Calculated properties

## Ni$_3$Ru on ZrO$_2$
r2SCAN with HSE06 band edges results
remark: a learned potential made the glass; doubtful
hole barrier: 3.483 eV